DFT results

Task: estimate the GGA-PBEsol result for a (100) film of TiSi (about 13 Å thick, with C for the outermost Si).
Answer: average DOS within approximately ±0.2 eV of the Fermi level 0.446 states/eV per atom

Task: estimate the DFT-LDA result for an atomically thin sheet of Hf$_2$Te$_3$S$_3$ in Pm (1L).
Answer: average DOS within approximately ±0.2 eV of the Fermi level 0.203 states/eV per atom

Task: estimate the GGA-PBEsol result for a (11$\bar{2}$0)-oriented surface of CaMn$_2$P$_2$ in P$\bar{3}$m1 (slab thickness = 5.6 Å).
Answer: average DOS within approximately ±0.2 eV of the Fermi level 0.601 states/eV per atom, spin polarization ratio near the Fermi energy -19.62 % and maximum atom-resolved spin moment 2.599 Bohr magnetons

Q: What does GGA-PBEsol give for a (100)-oriented surface of SrRu$_2$As$_2$ in I4/mmm (slab thickness = 4.2 Å)?
A: The average DOS within approximately ±0.2 eV of the Fermi level is 0.847 states/eV per atom.

Q: What does GGA-PBE give for a (100)-oriented surface of YNi$_2$B$_2$C (yttrium nickel borocarbide) in I4/mmm (slab thickness = 3.5 Å)?
A: The average DOS within approximately ±0.2 eV of the Fermi level is 0.529 states/eV per atom.

Task: estimate the GGA-PBEsol result for the (111) surface of L12 MnPt3 in Pm-3m (4.5 Å film).
Answer: average DOS within approximately ±0.2 eV of the Fermi level 1.133 states/eV per atom, spin polarization ratio near the Fermi energy 3.74 % and maximum atom-resolved spin moment 3.926 Bohr magnetons

Q: What does DFT-LDA give for CaNiPI in R3m?
A: The average DOS within approximately ±0.2 eV of the Fermi level is 0.892 states/eV per atom and the maximum atom-resolved spin moment is 0.000 Bohr magnetons.

Q: What does WC give for α-tin in Fd$\bar{3}$m?
A: The average DOS within approximately ±0.2 eV of the Fermi level is 0.066 states/eV per atom.

Q: What does GGA-PBE give for a (010)-oriented surface of Pt$_4$GeSi in C2/m (slab thickness = 8.0 Å)?
A: The average DOS within approximately ±0.2 eV of the Fermi level is 0.522 states/eV per atom.

Q: What does GGA-PBE give for a (10$\bar{1}$1)-oriented surface of RuIr in R$\bar{3}$m (slab thickness = 7.0 Å)?
A: The average DOS within approximately ±0.2 eV of the Fermi level is 1.120 states/eV per atom.

Q: What does GGA-PBE give for a (010)-oriented surface of ZrTa$_2$C$_3$ in Immm (slab thickness = 9.1 Å)?
A: The average DOS within approximately ±0.2 eV of the Fermi level is 0.203 states/eV per atom.

Task: estimate the DFT-LDA result for InGaNAs in P3m1.
Answer: average DOS within approximately ±0.2 eV of the Fermi level 0.108 states/eV per atom

Q: What does GGA-PBEsol give for a (010)-oriented surface of FeB-type hafnium monosilicide (slab thickness = 7.5 Å)?
A: The average DOS within approximately ±0.2 eV of the Fermi level is 0.491 states/eV per atom.

Q: What does DFT-LDA give for the (11-20) surface of TiNbC2 in R-3m (9.3 Å film)?
A: The average DOS within approximately ±0.2 eV of the Fermi level is 0.360 states/eV per atom.

Task: estimate the r2SCAN meta-GGA result for the (11-20) surface of Ti3NbAl2C2 in P3m1 (4.6 Å film).
Answer: average DOS within approximately ±0.2 eV of the Fermi level 0.679 states/eV per atom

Task: estimate the optB88-vdW result for PtNiGeSi in P4mm.
Answer: average DOS within approximately ±0.2 eV of the Fermi level 0.270 states/eV per atom and Fermi velocity averaged over the Fermi surface 6.077 10⁵ m/s

Q: What does optB88-vdW give for a (001)-oriented film of Hf$_3$C$_2$N (film thickness ~14 Å)?
A: The average DOS within approximately ±0.2 eV of the Fermi level is 0.159 states/eV per atom.

Q: What does GGA-PBE give for HfZrCN in R3m?
A: The average DOS within approximately ±0.2 eV of the Fermi level is 0.247 states/eV per atom and the Fermi velocity averaged over the Fermi surface is 8.385 10⁵ m/s.

Task: estimate the PBE+D3(BJ) result for an atomically thin sheet of ReWS$_4$ in Pm (1L).
Answer: average DOS within approximately ±0.2 eV of the Fermi level 0.485 states/eV per atom

Q: What does r2SCAN meta-GGA give for a (010)-oriented surface of LaAu in Cmcm (slab thickness = 17.0 Å)?
A: The average DOS within approximately ±0.2 eV of the Fermi level is 0.860 states/eV per atom.

Task: estimate the GGA-PBE result for a (100)-oriented surface of α-diplatinum silicide (slab thickness = 4.0 Å).
Answer: average DOS within approximately ±0.2 eV of the Fermi level 0.437 states/eV per atom

Q: What does PBE+rVV10L give for the (010) surface of TiAl2N3 in Pmmn (8.2 Å film)?
A: The average DOS within approximately ±0.2 eV of the Fermi level is 0.139 states/eV per atom.

Q: What does GGA-PBE give for the (11-20) surface of TaWMo in P3m1 (11.3 Å film)?
A: The average DOS within approximately ±0.2 eV of the Fermi level is 0.669 states/eV per atom.

Q: What does GGA-PBE give for a (110)-oriented surface of MgPb in P4/mmm (slab thickness = 7.8 Å)?
A: The average DOS within approximately ±0.2 eV of the Fermi level is 0.588 states/eV per atom.